Computed values

[r²SCAN with HSE06 band edges] SrAl2GeO6 [C2/c], Sr vacancy (remark: further charges may be stable): number of unpaired spins in charge state -1 = 1, number of unpaired spins in charge state -2 = 0.00